Computed values

When the reaction RhO(Cp)* → RhO* + (Cp)* on Rh(111) is calculated with rev-vdW-DF2 (remark: DFT didn't follow the whole path), the breaking Rh-C bond distance at the TS is 2.54 Å, the imaginary frequency of the transition state (magnitude, rigid slab) is 70 1/cm, the net Bader charge of the adsorbate at the transition state is -0.18 e and the ΔZPE‡ (forward) is -0.07 eV.
When the reaction Rh(CH3C(O)CC(CH3)O)(acac)* → Rh(acac)* + CH3C(O)CC(CH3)O* on Al/Rh-terminated RhAl(110) (acac: acetylacetonate) is calculated with rev-vdW-DF2 (remark: the barrier may be too low, as DFT didn't follow the whole path), the breaking Rh-C bond distance at the TS is 2.87 Å, the imaginary frequency of the transition state (magnitude, rigid slab) is 48 1/cm, the net Bader charge of the adsorbate at the transition state is -2.14 e and the ΔZPE‡ (forward) is -0.03 eV.